According to DFT (r2SCAN), the (110) surface of SrZn12 [Fm-3c] has a work function Φ of 3.67 eV.
At the DFT (r2SCAN) level, the (001) facet of tetragonal Ag2RuTi2 [#139] shows a work function Φ of 3.97 eV.
According to DFT (r2SCAN), the (0001) surface of MnCo2Si2 [P-3m1] has a work function Φ of 5.02 eV.
According to DFT (r2SCAN), the (0001) surface of Sc3ZrN [R-3m] has a work function Φ of 3.77 eV.
According to DFT (r2SCAN), the (20-1) facet of monoclinic Ga4ZrTm [#12] has a work function Φ of 3.70 eV.
According to DFT (r2SCAN), the (213) facet of tetragonal Cu7Se4 [#141] has a work function Φ of 5.28 eV.
At the DFT (r2SCAN) level, the (30-32) facet of hexagonal TlPdTb [#189] shows a work function Φ of 3.64 eV.
According to DFT (r2SCAN), the (133) facet of orthorhombic GaNb3Si5 [#63] has a work function Φ of 4.50 eV.
At the DFT (r2SCAN) level, the (110) facet of tetragonal Re5Ta2GeB2 [#127] shows a work function Φ of 4.60 eV.
According to DFT (r2SCAN), the (10-17) facet of rhombohedral Tc4Ti2Sc [#166] has a work function Φ of 4.47 eV.
At the r²SCAN+rVV10 level, the (001) facet of tetragonal Ir2KB2 [#139] shows a work function Φ of 1.50 eV.
According to DFT (r2SCAN), the (321) facet of tetragonal W5Ge3 [#140] has a work function Φ of 4.52 eV.
At the DFT (r2SCAN) level, the (102) facet of tetragonal ThPdOTe [#129] shows a work function Φ of 3.21 eV.
According to DFT-PBEsol, the (0001) facet of hexagonal Ti2HfSbN2 [#194] has a work function Φ of 5.12 eV.
According to DFT (r2SCAN), the (0001) facet of hexagonal SnCu3 [#194] has a work function Φ of 4.65 eV.
At the DFT (r2SCAN) level, the (211) facet of tetragonal NbHf2Si2 [#127] shows a work function Φ of 4.03 eV.
According to DFT (r2SCAN), the (114) facet of tetragonal CdPt2Ti [#139] has a work function Φ of 4.32 eV.
According to DFT (r2SCAN), the (001) surface of BaLaLuRuSiO3 [P4/nmm] has a work function Φ of 1.44 eV.
According to r²SCAN+rVV10, the (10-11) surface of LaSi2 [P6/mmm] has a work function Φ of 3.88 eV.
According to DFT (r2SCAN), the (0001) surface of ThHfN2 [R-3m] has a work function Φ of 3.14 eV.
According to DFT (r2SCAN), the (21-30) surface of Mn2Ni3Ga [P63/mmc] has a work function Φ of 4.13 eV.
At the DFT (r2SCAN) level, the (001) facet of tetragonal Cu4TlS3 [#123] shows a work function Φ of 3.62 eV.
According to DFT (r2SCAN), the (100) facet of cubic FeGe has a work function Φ of 4.49 eV.
At the DFT (r2SCAN) level, the (150) facet of orthorhombic CoSrGe2 [#63] shows a work function Φ of 3.38 eV.
At the DFT (r2SCAN) level, the (101) facet of monoclinic Ta2Zr2C3 [#12] shows a work function Φ of 3.66 eV.
According to DFT (r2SCAN), the (100) surface of B2 NiSi [Pm-3m] (no spin) has a work function Φ of 4.98 eV. When NiSi (Pnma) is measured, the work function is 4.84 eV (approximate value).
At the DFT (r2SCAN) level, the (01-12) facet of rhombohedral Tc2Cr2Ti3 [#166] shows a work function Φ of 3.44 eV.
According to DFT (r2SCAN), the (101) facet of orthorhombic Al2OsFeTa2 [#63] has a work function Φ of 4.36 eV.
According to DFT (r2SCAN), the (011) surface of MnP-type ZrTe [Pnma] has a work function Φ of 3.89 eV.
At the r²SCAN+rVV10 level, the (0001) facet of hexagonal Cu3As [#194] shows a work function Φ of 4.68 eV.
According to r²SCAN+rVV10, the (001) facet of orthorhombic Bi2Ru [#58] has a work function Φ of 4.27 eV.
According to DFT (r2SCAN), the (210) facet of cubic BeCo2Si [#225] has a work function Φ of 4.64 eV.